We ran LAK ΔSCF on r²SCAN geometries on an O atom (of a hydroxyl; neighbours Ga at 1.84 Å (which has 5 O), Zn at 1.95 Å (4 O); H at 0.962 Å; 0.96 Å from the defect) at interstitial H (charge -1; as a hydroxyl; nearest metals Ga at 2.4 Å, Zn at 2.5 Å, Ga at 2.7 Å, In at 2.9 Å and Zn at 3.0 Å) in low-density a-InGaZnO4 model with ρ = 5.53 g·cm⁻³ (remark: a learned potential made the glass; metals trap two of the electrons, and in HSE06 such forms are almost never as stable as charge +1; includes a lasting rearrangement of the glass; without the cell's charged background, about 0.2 eV higher per unit of positive charge) and found that its core-level O 1s binding-energy shift (relative to its element's mean in the defect-free film) is 1.59 eV.
When N-doped amorphous In-Ga-O (one N_O, In:Ga = 3:1) (on a fourfold-coordinated O site with Ga (1.84, 1.98 Å) and In (2.24, 2.43 Å) neighbors in the defect-free host) is calculated with HSE06 hybrid DFT (remark: a learned potential made the glass; not checked against measurements, and a related check on crystals missed; one site in one model), the reaction energy of filling the O vacancy (negative if favourable) (from ½N2, charge 0 when empty and -1 when filled, Fermi level at the conduction band minimum) is 0.34 eV and the reaction energy of filling the O vacancy (negative if favourable) (from ½N2, charge +2 when empty and -1 when filled, Fermi level at the conduction band minimum) is 1.35 eV.
When titanium at the zirconium position in monoclinic ZrO2 [No. 14] (charge -2, spin 1, about C1 symmetry, nucleus: Ti with 7 O at 2.15 to 2.35 Å, part of the defect and with the most spin) is calculated with PBEsol on HSE06 geometries (remark: not checked against measurements), the quadrupole coupling eQVzz/h of ⁴⁷Ti is -18.7 MHz.
We ran r2SCAN meta-GGA on H_i defect in amorphous In-Ga-Zn oxide, cation ratio In:Ga:Zn = 1:4:1 (174-atom cell, configuration 6) (remark: a learned potential made the glass; not checked against measurements) and found that its mean energy over all O sites, relative to the most stable form found (charge +1) is 1.01 eV and its standard deviation of the energy over all O sites (charge +1) is 0.40 eV.